Calculated properties

compound; symmetry; system; theory; remark; electron affinity (EA) [eV]
monoclinic AlB3N2P2; No. 8; 2D slab, 2 layers; HSE06+D3; doubtful; 3.5
monoclinic CaOBr; No. 12; 2D slab, 2 layers; mBEEF; -; 4.2
monoclinic InTaOBr4; No. 5; 2D slab, 1 layer; DFT-PBEsol; -; 5.3
BaGaAlTe4; -; (100)-cut slab, about 8 Å thick (on the ordered crystal's own axes), with Se for the outermost Te; TASK; -; 2.7
monoclinic In2Ga2STe5; No. 8; (010) surface, 4.2 Å film; HISS; -; 4.1
tetragonal Mg4MnSTe4; No. 82; (100) surface, 4.9 Å film; DFT-HSE06; -; 3.9
cubic CsNa2Bi; No. 225; (110) surface, 5.7 Å film; TM; -; 1.9
CoAs2O6; P-31m; (10-11) surface, 12.1 Å film; EV93; not the ground state; 5.0
Na3Sr3Sb2Bi; -; (10-10)-cut slab, about 14 Å thick (on the ordered crystal's own axes); vdW-DF3-opt1; -; 2.6
Cs2CaCdI6; -; (10-10)-cut slab, about 7 Å thick, with Cl for the outermost I; HISS; -; 2.0
monoclinic Sc2In2GaN5; No. 12; (110) surface, 12.1 Å film; AM05; -; 3.2
Zn3SSeTe; Imm2; (100) surface, 8.1 Å film; rVV10; -; 4.0
rhombohedral Sr2ScBiO6; No. 148; (11-20) surface, 8.7 Å film; DFT-HSE06; -; 4.1
Zn4STe3; I-42m; (100) surface, 14.7 Å film; PBEsol+D3; -; 3.7
hexagonal magnesium boron nitride; No. 176; (0001) surface, 11.2 Å film; DFT-HSE06; -; 2.4
hexagonal lanthanum lutetium oxide; No. 194; (11-20) surface, 3.8 Å film; DFT-HSE06; -; 1.6
CsRbCaCl4; I4mm; (100) surface, 10.6 Å film; DFT-HSE06; -; 1.1
Ba2MgAs2; Cmc21; (100) surface, 6.8 Å film; DFT-HSE06; -; 2.9
FrCdP; P4/nmm; (100) surface, 6.7 Å film; DFT-PBEsol; -; 2.8
triclinic MgBi2F12; No. 2; 2D slab, 2 layers; r²SCAN+D4; -; 7.6
rhombohedral Ga3Al2P4Sb; No. 160; (11-20) surface, 7.9 Å film; SCAN+rVV10; -; 4.2
monoclinic CaAg2ZnF8; No. 12; (010) surface, 6.9 Å film; DFT-r2SCAN; -; 7.9
tetragonal K2TlVSe4; No. 121; (100) surface, 7.8 Å film; DFT-r2SCAN; -; 4.1
Ca2AlTaO6; P21/c; (010) surface, 10.8 Å film; mTASK; -; 1.0
monoclinic Cd2Hg2ZnS5; No. 8; (010) surface, 8.1 Å film; DFT-HSE06; -; 4.2
monoclinic K2HOBr; No. 11; (010) surface, 6.3 Å film; DFT-PBEsol; -; 1.5
monoclinic TlInSe; No. 12; (100) surface, 5.4 Å film; DFT-HSE06; -; 3.1
tetragonal Pb3SnSe4; No. 123; (110) surface, 15.1 Å film; DFT (LDA); -; 4.2
trigonal Pb3SSe2; No. 164; (11-20) surface, 8.5 Å film; LAK; -; 3.2
tetragonal BeZnSn2As4; No. 121; (100) surface, 14.4 Å film; HSEsol; -; 4.3
monoclinic ordered WS1.5Se0.5; No. 11; 2D slab, 1 layer; HSEsol; doubtful; 3.9
Bi2Sb2S3Se3; -; Sn substituting for Sb (6-fold site) in a sheet, 1 in 12; DFT-PBEsol; doubtful; 4.8